First-principles data

G0W0@ωB97X-D3(BJ)//ωB97X-D3(BJ) predicts that gaseous CoFCl(tmeda) (name: chlorofluoro(tetramethylethylenediamine)cobalt) (remark: not checked against measurements) has a binding energy of occupied level 31 (counted from the highest, with levels of like energy grouped) of 14.9 eV, a binding energy of occupied level 32 (counted from the highest, with levels of like energy grouped) of 15.0 eV, a binding energy of occupied level 33 (counted from the highest, with levels of like energy grouped) of 16.0 eV, a binding energy of occupied level 34 (counted from the highest, with levels of like energy grouped) of 16.5 eV, a binding energy of occupied level 35 (counted from the highest, with levels of like energy grouped) of 16.5 eV and a binding energy of occupied level 36 (counted from the highest, with levels of like energy grouped) of 17.0 eV.
G0W0@ωB97X-D3(BJ)//ωB97X-D3(BJ) gives gaseous Ni(iPr-amd) (name: (N,N'-diisopropylacetamidinato)nickel) (remark: not checked against measurements) a binding energy of occupied level 31 (counted from the highest, with levels of like energy grouped) of 18.5 eV, a binding energy of occupied level 32 (counted from the highest, with levels of like energy grouped) of 19.8 eV, a binding energy of occupied level 33 (counted from the highest, with levels of like energy grouped) of 22.1 eV, a binding energy of occupied level 34 (counted from the highest, with levels of like energy grouped) of 23.0 eV, a binding energy of occupied level 35 (counted from the highest, with levels of like energy grouped) of 23.1 eV and a binding energy of occupied level 36 (counted from the highest, with levels of like energy grouped) of 24.6 eV.